| formula | space group | functional | result |
|---|---|---|---|
| C16H21AlClN | No. 2 | r²SCAN+rVV10 | carbon 2p occupation number per atom 3.0; centroid of the occupied C 2p PDOS (E_VBM = 0) -3.92 eV; chlorine 3p occupation number per atom 5.6; centroid of the occupied Cl 3p PDOS (E_VBM = 0) -1.97 eV |
| monoclinic Li3CrF6 | - | r²SCAN+U | hull distance 0.0 meV per atom; calculated density 3.08 g/cm³ |
| RbSrMnO4 | No. 19 | r²SCAN+U | magnetic polarization J 0.21 T |
| HfV5Ga6 | Cmmm | r2SCAN meta-GGA | EFG V_zz (Hf) 10.4 ×10²¹ V/m²; (V_xx − V_yy)/V_zz at the Hf site 0.16; Hf quadrupolar coupling magnitude 846 MHz; highest ν_NQR(Hf) 181 MHz |